Computed values

According to r²SCAN, Fe6 Pd1 Pt1 in P4/mmm has a mean density of states in a window of roughly ±0.2 eV centred on EF of 0.860 states/eV per atom, a spin polarization near the Fermi level of -76.07 % and a largest local spin magnetic moment μ_spin of 3.160 Bohr magnetons.
At the PBEsol level, Ir2 Mn5 Mo1 in Amm2 (under biaxial strain of +1.6% in the (010) plane, other dimensions fixed) shows a mean density of states in a window of roughly ±0.2 eV centred on EF of 1.157 states/eV per atom, a total energy per atom referenced to zero strain of 13.45 meV/atom and an average in-plane stress (tensile positive) of 11.04 GPa.
At the r²SCAN level, Co3 Fe1 in Pmmm shows a mean density of states in a window of roughly ±0.2 eV centred on EF of 0.590 states/eV per atom, an average band velocity magnitude at EF of 4.659 10⁵ m/s, a spin polarization near the Fermi level of -58.25 % and a largest local spin magnetic moment μ_spin of 2.762 Bohr magnetons.
According to r²SCAN, Ge1 Si1 Ti1 in C2/c (uniaxial strain ε = +1.5% along [100]) has a mean density of states in a window of roughly ±0.2 eV centred on EF of 0.335 states/eV per atom.